DFT-HSE06 run on zirconium vanadium oxide ZrV2O6 in Cm, spins parallel finished: magnetic moment = 0.22 μ_B/atom
r2SCAN-L run on NpP in Fm-3m finished: magnetic moment = 1.90 μ_B/atom
N12 run on intermetallic Fe7Pt in I4/mmm finished: magnetic moment = 2.28 μ_B/atom
DFT-HSE06 run on intermetallic Co4CuSn5 in P4/mmm finished: magnetic moment = 0.44 μ_B/atom
MS-PBEl run on platinum nickel silicide PtNi2Si in I-4m2, on the lattice of PtNi2Ga finished: magnetic moment = 0.00 μ_B/atom
DFT-PBEsol run on RuInO4 in P21/c, -1.5% biaxial strain in the (001) plane finished: magnetic moment = 0.14 μ_B/atom
r2SCAN+D3(BJ) run on intermetallic VPd6In in P4/mmm, at 10 GPa finished: magnetic moment = 0.13 μ_B/atom
rVV10 run on Pt2SSe5V in P3m1 finished: magnetic moment = 0.14 μ_B/atom
DFT-PBEsol run on barium cobalt zinc selenide Ba2CoZnSe6 in Fm-3m finished: magnetic moment = 0.15 μ_B/atom
DFT-r2SCAN run on nickel silver manganese oxide NiAg2Mn2O6 in R-3 (remark: not the ground state) finished: magnetic moment = 0.73 μ_B/atom
DFT-PBEsol run on calcium iron silicide CaFe2Si2 in I4/mmm, -3% uniaxial strain along [001], other dimensions held finished: magnetic moment = 0.20 μ_B/atom
DFT-r2SCAN run on intermetallic Pd2Pt2Ni7 in C2/m finished: magnetic moment = 0.64 μ_B/atom
DFT-r2SCAN run on titanium cobalt germanide TiCoGe in P-62m (remark: doubtful: it relaxed to a cell whose proportions differ from the given one's by over 8%) finished: magnetic moment = 0.52 μ_B/atom
DFT-PBEsol run on chromium gold selenide Cr2AuSe4 in Fd-3m finished: magnetic moment = 0.75 μ_B/atom
MS0 run on Hf2Ir2Co2ZnIn in P-4m2 finished: magnetic moment = 0.17 μ_B/atom
DFT-PBEsol run on intermetallic Ti2Pd5Cu in I4/mmm finished: magnetic moment = 0.12 μ_B/atom